DFT results

Ag₈CuNi [Cmmm] / DFT (r2SCAN) (remark: without LO-TO splitting) / top optical phonon: 200 cm⁻¹
Pb₃GeSn₂ [P3m1] / DFT (r2SCAN) (remark: without LO-TO splitting) / top optical phonon: 193 cm⁻¹
TiP₂O₆F₂ [P3̄m1], (0001) plane strained biaxially by +1.5%, remaining dimensions unchanged / r2SCAN+D3(BJ) / lowest optical phonon at the zone centre (negative if imaginary): 37.43 cm⁻¹
HfNbCu [P4/nmm] / MS-PBEl / volume: 16.9 Å³ per atom
LuWO₄ [Cmmm] / DFT (PBEsol) / bulk modulus: 201 GPa
Cd2BiSbO6 [R-3], on the lattice of Zn2BiSbO6 / HSE06+BSE / refractive index at 589 nm with excitons: 2.347
HfTe [Pnma] / DFT-LDA / density of states within about 0.4 eV of the Fermi level: 0.396 states/eV per atom
BaCaOS [P6₃mc] / PBEsol+D3(BJ) (remark: without LO-TO splitting) / top optical phonon: 565 cm⁻¹
ZnWSe₄ [C2/c], 1.5 GPa / hybrid DFT (HSE06) (remark: doubtful: the average over energy may be far from the value at the Fermi level itself, and can even change the other way) / density of states within about 0.4 eV of the Fermi level: 0.192 states/eV per atom
chalcopyrite magnesium silicon nitride, uniaxial [110] strain of +4.5%, laterally clamped / DFT (PBEsol) / energy relative to the unstrained cell: 19.68 meV/atom / uniaxial stress, positive in tension: 12.98 GPa
In₃NAs₂ [P3m1], uniaxial [0001] strain of +3%, laterally clamped / WC / density of states within about 0.2 eV of the Fermi level: 0.156 states/eV per atom
Th₃Te₃H₃IBr₂ [Cm], using the Th₃Se₃H₃IBr₂ cell parameters / HSE06+D3(BJ) / calculated band gap: 2.35 eV
β-zinc molybdate, (100) in-plane biaxial strain of -4.5% / hybrid DFT (HSE06) / lowest optical phonon at the zone centre (negative if imaginary): 99.96 cm⁻¹
FeRh₃AlGa [I4/mmm] / DFT-LDA / volume: 12.8 Å³ per atom
MoCu₂ [P6/mmm] / DFT (PBEsol) / resistivity at 300 K: 23.5 μΩ cm
Li2O [Fm-3m], +3% uniaxial strain along [111] / GW (G₀W₀@PBE) / calculated smallest direct gap: 7.633 eV
FrAuSe [Cmcm], using the FrAuS cell parameters / DFT (r2SCAN) (remark: without LO-TO splitting) / top optical phonon: 248 cm⁻¹
As4O2S2TeSe [Cm] / HSE06+D3(BJ) / calculated band gap: 1.20 eV
Ir₂CoNiGe₈ [I4/mmm] / PET-OMat-S (machine-learned potential) / energy of formation: -0.20 eV per atom
Cu3Si [Pm-3m], on the lattice of Cu3Ge / optB88-vdW / density of states within about 0.2 eV of the Fermi level: 0.332 states/eV per atom / mean Fermi velocity: 9.380 10⁵ m/s
VPt [P4/mmm], (100) in-plane biaxial strain of +4.5% / PBEsol+DMFT / largest lasting moment of a d shell in the paramagnet: 0.503 μB / largest instantaneous moment of a d shell: 2.012 μB / mass enhancement of the quasiparticles: 1.511
Cu₂NiPt [P4/mmm] / hybrid DFT (HSE06) / mean Fermi velocity: 5.640 10⁵ m/s / shear modulus (Hill average): 52.83 GPa / Young's modulus (Hill average): 144.4 GPa / elastic constant C11: 221.7 GPa / elastic constant C12: 175.2 GPa / elastic constant C13: 153.7 GPa
germanium disulfide [Fdd2], shear strain of +1.5% between the [001] and [010] directions / DFT (r2SCAN) / lowest optical phonon at the zone centre (negative if imaginary): 35.50 cm⁻¹ / mean electronic relative permittivity: 4.268 / long-wavelength refractive index (mean over directions): 2.066 [measured: unstrained GeS2 (orthorhombic, Fdd2): refractive index 2.3 (single crystal, greatest principal value, yellow light)]
KGaSnS₄ [I4̄] / DFT (PBEsol) / calculated smallest direct gap: 2.443 eV [measured: KGaSnS4 (cubic, Pa-3): band gap 2.1 eV]